Simulation summary

[PBEsol, harmonic] CrAsO4 [P-421m, tetragonal]: softest optical mode frequency at q = 0 in GGA-PBEsol (negative if unstable) = 118 cm⁻¹, ω_max(Γ) (PBEsol, no NAC) = 781 cm⁻¹, PBEsol frequency of the softest cell-doubling mode (negative values denote imaginary modes) = 116 cm⁻¹, GGA-PBEsol frequency of the leading phonon instability (negative, 0 if absent) = 0 cm⁻¹, maximum lattice vibrational frequency at the PBEsol level = 785 cm⁻¹, PBEsol mean phonon frequency ⟨ω⟩ = 420 cm⁻¹
[r2SCAN+U] Fe2CeLaO6 [Pmc21, orthorhombic]: largest atomic magnetic moment = 3.93 μ_B, volume magnetization μ0M = 0.10 T